Computed values

When Sr-doped rock-salt MgO (1 Sr replacing Mg in 16 formula units) (stress-free, space group Im-3m, pseudocubic axes a ≤ b ≤ c) is calculated with LDA (remark: the same calculation in PBEsol on the r2SCAN+rVV10 structure missed its lab check), the ε_∞ along a is 3.24, the optical dielectric constant along the b axis is 3.24 and the ε^∞_cc is 3.24. When the perovskite modification of SrTiO3 ((001) epilayer with 0% biaxial strain, sp. gr. P1, pseudocubic a ≤ b) is calculated with LDA (remark: the same calculation in PBEsol on the r2SCAN+rVV10 structure missed its lab check; its symmetry isn't settled), the ε_∞ along a is 6.31, the optical dielectric constant along the b axis is 6.31 and the ε^∞_cc is 6.37. We ran PBEsol on Sn-doped CaTiO3 perovskite (1 Sn replacing Ti per 8 f.u.) (stress-free, space group P1, pseudocubic axes a ≤ b ≤ c) (remark: the same calculation in PBEsol on the r2SCAN+rVV10 structure missed its lab check) and found that its ε_∞ along a is 5.84, its optical dielectric constant along the b axis is 5.84 and its ε^∞_cc is 5.80. When perovskite CaTiO3 with 1 Al for Ti and 1 Ta for Ti in 8 formula units (lowest arrangement found, stress-free, space group P-1, pseudocubic axes a ≤ b ≤ c) is calculated with LDA (remark: the same calculation in PBEsol on the r2SCAN+rVV10 structure missed its lab check), the ε_∞ along a is 5.79, the optical dielectric constant along the b axis is 5.83 and the ε^∞_cc is 5.82. We ran LDA on rutile TiO2 with 4 Te for Ti in 8 formula units (one quasi-random cell, stress-free, space group P1, the ideal rutile cell's axes a ≤ b) (remark: the same calculation in PBEsol on the r2SCAN+rVV10 structure missed its lab check; functionals give different forms of the rutile cell) and found that its ε_∞ along a is 6.51, its optical dielectric constant along the b axis is 6.56 and its ε^∞_cc is 8.39. We ran PBEsol on r2SCAN+rVV10 geometries on perovskite SrTiO3 with 3 Ba for Sr in 4 formula units (lowest arrangement found, (001) film at +3% biaxial strain, space group Pmm2, pseudocubic axes a ≤ b) (remark: this method missed its lab check; for one orientation of the dopants) and found that its ε_∞ along a is 5.37, its optical dielectric constant along the b axis is 5.37 and its ε^∞_cc is 5.99. We ran PBEsol on r2SCAN+rVV10 geometries on the perovskite modification of KNbO3 ((001) epitaxial film at a biaxial misfit strain of 0%, R3m phase, pseudocubic axes chosen so that a ≤ b) (remark: this method missed its lab check) and found that its ε_∞ along a is 5.52, its optical dielectric constant along the b axis is 5.52 and its ε^∞_cc is 5.50. We ran PBEsol on rutile TiO2 with 1 Ce for Ti in 8 formula units (stress-free, space group Cm, the ideal rutile cell's axes a ≤ b) (remark: the same calculation in PBEsol on the r2SCAN+rVV10 structure missed its lab check) and found that its ε_∞ along a is 6.45, its optical dielectric constant along the b axis is 6.45 and its ε^∞_cc is 7.95. We ran PBEsol on r2SCAN+rVV10 geometries on anatase TiO2 with 6 Ti replaced by Ge in a supercell of 8 formula units (single SQS, zero stress, space group C2/m, ideal anatase axes with a ≤ b) (remark: this method missed its lab check) and found that its ε_∞ along a is 4.59, its optical dielectric constant along the b axis is 4.60 and its ε^∞_cc is 4.64. We ran PBEsol on r2SCAN+rVV10 geometries on a rutile cell of 16 TiO2 formula units in which 1 Ba and 2 Ta occupy Ti sites (energetically most favorable arrangement found, stress-free (P1), referred to the ideal rutile cell with a ≤ b) (remark: this method missed its lab check; the rutile cell is partly reconstructed; the rutile cell can't hold a distortion that may lower it) and found that its ε_∞ along a is 6.54, its optical dielectric constant along the b axis is 6.62 and its ε^∞_cc is 7.57. We ran PBEsol on B-substituted rutile TiO2 (8-f.u. supercell, 2 B_Ti, 1 oxygen vacancy) (energetically most favorable arrangement found, stress-free (P1), referred to the ideal rutile cell with a ≤ b) (remark: the same calculation in PBEsol on the r2SCAN+rVV10 structure missed its lab check; the rutile cell is probably only metastable) and found that its ε_∞ along a is 5.09, its optical dielectric constant along the b axis is 4.92 and its ε^∞_cc is 6.44. We ran LDA on anatase TiO2 ((001) film at -2% biaxial strain, space group I41/amd, the ideal anatase cell's axes a ≤ b) (remark: the same calculation in PBEsol on the r2SCAN+rVV10 structure missed its lab check) and found that its ε_∞ along a is 6.82, its optical dielectric constant along the b axis is 6.82 and its ε^∞_cc is 6.15. We ran PBEsol on r2SCAN+rVV10 geometries on the perovskite modification of SrTiO3 ((111) film clamped to the lattice of SrMoO3, space group Cc, pseudocubic axes a ≤ b ≤ c) (remark: this method missed its lab check; functionals give different space groups) and found that its ε_∞ along a is 5.95, its optical dielectric constant along the b axis is 6.04 and its ε^∞_cc is 6.06. When Al-substituted rutile TiO2 (8-f.u. supercell, 2 Al_Ti, 1 oxygen vacancy) (most energetically favorable configuration examined, (101) film with -1% biaxial misfit strain, symmetry P1, ideal rutile parent-cell axes) is calculated with PBEsol on r2SCAN+rVV10 geometries (remark: this method missed its lab check), the ε_∞ along a is 5.65, the optical dielectric constant along the b axis is 5.63 and the ε^∞_cc is 6.52. When anatase-phase TiO2 with 1 Ca substituted for Ti and 1 O atom removed in a cell of 16 formula units (zero-stress geometry in Pm, lowest-energy atomic arrangement found, directions of the perfect anatase cell, taking a ≤ b) is calculated with LDA (remark: the same calculation in PBEsol on the r2SCAN+rVV10 structure missed its lab check; functionals give different space groups), the ε_∞ along a is 6.18, the optical dielectric constant along the b axis is 6.47 and the ε^∞_cc is 5.89. When the perovskite modification of SrSnO3 (epitaxial (001) film, in-plane biaxial strain of +3%, orthorhombic Pnma, pseudocubic cell with a ≤ b) is calculated with LDA (remark: the same calculation in PBEsol on the r2SCAN+rVV10 structure missed its lab check), the ε_∞ along a is 4.58, the optical dielectric constant along the b axis is 4.58 and the ε^∞_cc is 4.45.